First-principles data

crystal, case, functional, remark, oxygen-17 quadrupolar coupling C_Q [MHz]
amorphous InGaZnO4, "O atom (bonded to 2 Ga and 1 Zn at 1.83 to 1.88 Å), defect-free, quenched sample 2", LAK on r2SCAN geometries, such values missed their lab check; a learned potential made the glass, 4.85